Simulation summary

MgTiO3 (#99) by MACE-MPA-0 (machine-learned potential) -> lowest optical phonon frequency at Γ (imaginary shown as negative) 114.0 cm⁻¹
Sn2C3Si3 (#6) by PET-OMat-S (machine-learned potential) -> lowest optical phonon frequency at Γ (imaginary shown as negative) 28.69 cm⁻¹
YRu2P2 (#139) by PET-OMat-S (machine-learned potential) -> lowest optical phonon frequency at Γ (imaginary shown as negative) 113.8 cm⁻¹
TaSe2 (#194) by vdW-DF-C09 -> lowest optical phonon frequency at Γ (imaginary shown as negative) 18.61 cm⁻¹